According to DFT (PBEsol), the (11-20) surface of CoNi3 (P-6m2) (7.4 Å film) has an average nearest-neighbor distance ⟨dNN⟩ of 2.362 Å, a slab thickness between the outermost nuclei of 5.942 Å and a minimum atomic pair distance r_min of 2.343 Å.
At the DFT (PBEsol) level, Ge at the C position (site 2 of 2) in Hf₄Ti₂Al₃C₃ (C2/c, no. 15) (sublattice concentration 1/6) shows an energy of substitution of 3.25 eV.
At the DFT (PBEsol) level, CdZn₃S₂Se₂ (Cm, no. 8) shows a softest optical mode frequency at q = 0 (negative if unstable) of 50.87 cm-1.
At the r²SCAN+SOC level, a neutral Hf vacancy (site 1 of 3) in Hf₃VC₂As₂ (P3m1, no. 156) (32-atom simulation cell) shows a density of electronic states g(E) within roughly 0.4 eV on either side of the Fermi level of 0.461 states/eV per atom.